corundum (alumina), Re replacing Al, charge +2, spin 1, about C1 symmetry, nucleus: Al with 6 O at 1.81 to 2.05 Å, 2.9 Å from the atom with the most spin / HSE06 / quadrupole coupling constant C_Q(²⁷Al): -3.66 MHz / asymmetry of the EFG tensor: 0.24 / site spin magnetisation (Voronoi-cell integration): 0.004 electrons / atomic s spin population ρ_s (PAW sphere): 0.002 electrons / local p-channel spin population (PAW-sphere projection): 0.001 electrons
CH2N(ads) → CH2(ads) + N(ads) on Al/Cu-terminated θ-CuAl2(101) / optB88-vdW//rev-vdW-DF2 (remark: the same calculation in rev-vdW-DF2 missed its lab check) / activation energy (E_a) relative to the adsorbed reactant state: 1.30 eV
a single W adatom on Mo(110) with Mn in a quarter of its top layer / PBEsol (remark: the added element's arrangement is assumed) / shortest adatom–Mo bond length at the saddle point of the hop with the lowest activation energy: 2.32 angstrom / h_TS of the easiest hop (zero at the clean surface's outermost atom): 1.80 angstrom / Bader charge at the transition state for the most favourable hop: -0.15 e / magnitude of the adatom's Hirshfeld spin moment at the transition state of the lowest-barrier hop: 0.07 Bohr magnetons
reaction SiHC(CH3)(NCH3)2* → Me-amd* + SiH* on Ni/Si-terminated NiSi(010) (axes b < a < c), Me-amd: N,N'-dimethylacetamidinate / harmonic transition-state theory on RPBE//rev-vdW-DF2 / log10 of the rate constant of the forward reaction in s⁻¹ at 200 °C: 9.7 / log10 of the rate constant of the forward reaction in s⁻¹ at 300 °C: 10.4 / log10 of the rate constant of the forward reaction in s⁻¹ at 400 °C: 10.8 / log10 k_b (s⁻¹ per site, unit coverages) at 300 °C: -1.3
the reaction C2H6* → C2H5* + H* on Al/Cu-terminated η2-CuAl(001) (axes b < c < a) / rev-vdW-DF2 (remark: this method missed its lab check) / activation energy (E_a) relative to the adsorbed reactant state: 1.32 eV / apparent activation energy relative to the gas-phase reactant: 1.10 eV
Ir (iridium) (space group Fm-3m), pair of hydrogen and nitrogen interstitials, supercell of 108 sites, d(H–N) = 2.08 Å, 2 host neighbors in common, CN(H–Ir) = 4, CN(N–Ir) = 4 / r2SCAN (remark: not checked against measurements) / E_b (positive if bound): -0.253 eV
the aqueous cleavage of the Si-H bond of Si(SiH3)F2-H (a cluster model of silicon) by F⁻ with NH4⁺, 3 further explicit waters, etchant at 1 mol/L, its parts already together, associative path / r2SCAN-D4/SMD//B3LYP-D4 (remark: this method missed its lab check) / G_rel of the reactant complex (RC) at 25 °C, with the infinitely separated reactants set to zero: 26.4 kJ mol⁻¹ / Gibbs energy of the first transition state relative to the separated reactants (Si-F forms and Si-O forms, 25 °C): 51.6 kJ/mol / Gibbs free energy of the intermediate (adduct) relative to the separated reactants at 25 °C: 15.4 kJ mol⁻¹ / ΔG(TS2) vs. separated reactants (Si-H breaks, 3 H transfers, 25 °C): 45.2 kJ mol⁻¹ / relative Gibbs energy of the post-reaction complex (25 °C, separated reactants as zero): -110.1 kJ mol⁻¹
lone Al adatom at a step of Ag(100) whose edge runs along a close-packed row / transition-state theory on r2SCAN+rVV10 (remark: this method missed its lab check on barriers) / periphery-diffusion hopping rate per path along the foot of the step at 25 °C: 490000 s⁻¹ / periphery-diffusion hopping rate per path along the foot of the step at 100 °C: 1.3e+07 s⁻¹ / periphery-diffusion hopping rate per path along the foot of the step at 250 °C: 5.3e+08 s⁻¹ / periphery-diffusion hopping rate per path along the foot of the step at 400 °C: 4.2e+09 s⁻¹